First-principles data

Calculations on Mo2Ru3 (space group I4/mmm, no. 139) with hybrid DFT (HSE06) yield a N(E) within ~0.2 eV of EF of 0.770 states/eV per atom.

With r²SCAN+SOC, we obtain for RbZn4P2As (space group P4/mmm, no. 123) an average volume per atom of 21 Å3/atom.

Calculations on BaSe3 (barium triselenide) (space group P-42_1m, no. 113) with DFT (PBEsol) (remark: doubtful) yield an ε(0) of 16.

With PET-OMAD-S (machine-learned potential), we obtain for HfPtPdCu (space group I-4m2, no. 119) a ΔEf of -0.8 eV per atom.

With DFT (r2SCAN), we obtain for BaSrAg (space group I4mm) an ab-plane electron-phonon resistivity at 300 K of 41.07 uOhm cm, a phonon contribution to the c-axis resistivity at 300 K of 37.81 uOhm cm, an electron-phonon coupling strength λ of 0.427 and an electron mean free path (EMFP) at 300 K of 5.768 nm.

With DD-PBE0, we obtain for SnPbCl2I2 (space group P-1, no. 2) a calculated Eg (direct) of 3.355 eV.

Calculations on Ti2IrSi3 (space group P4/mmm) (on the lattice of Ru2IrSi3) with DFT (r2SCAN) yield an avg. NN distance rNN of 2.541 Å and an avg. NN distance at the Ti site (8 neighbors) of 2.548 Å.

Calculations on ReO3-type tungstic oxide ([001]–[110] shear strain: +2.25%) with DFT (r2SCAN) yield an energy difference ΔE with respect to the unstrained lattice of 1.618 meV/atom and a τ_shear of 1.685 GPa.

With DFT (r2SCAN), we obtain for CaCdAg4 (space group F-43m) an electron-phonon coupling strength λ of 0.461 and an electron mean free path (EMFP) at 300 K of 8.515 nm.

With DFT (PBEsol), we obtain for CrFe5Ir2N2 (space group I4/mmm, no. 139) (remark: doubtful) a ΔEf of -0.1 eV per atom.

With DFT (r2SCAN), we obtain for RbVOBr2Cl2 (space group C2, no. 5) a ΔEf of -1.7 eV per atom.

With DFT (r2SCAN), we obtain for rock-salt indium(III) phosphide (space group Fm-3m, no. 225) an a-axis lattice constant of 5.495 Å, a ρ of 5.837 g/cm³ and an avg. NN distance rNN of 2.747 Å. When InP (F-43m) is measured, the density is 4.787 g/cm³ (300 K).